Computed values

crystal	space group	case	functional	result
BiIn$_{7}$Sb$_{2}$Te$_{6}$	C2, no. 5	-	r²SCAN	bulk modulus 26 GPa
BiTa7O19	P-6c2	-	HSE06, of the electrons alone, at long wavelengths	refractive index 2.241; birefringence 0.050
GeSi$_{2}$O$_{6}$	P4$_{3}$2$_{1}$2, no. 96	(103) surface	r²SCAN	surface energy 1.54 J/m²
Y4SiSe3	R-3m	spin-orbit: if heavy	phonons alone in r2SCAN, at 300 K	phonon-limited resistivity at 300 K in r2SCAN, with any correction for spin-orbit coupling 40.60 μΩ cm; mean free path of electrons at 300 K in r2SCAN, with any correction for spin-orbit coupling 6.9 nm